Calculated properties

1. cubic Gd2Hf2O7 [Fd-3m], face: (1 1 1): r2SCAN+rVV10 surface energy of the most stable (111) termination 1.43 J m⁻²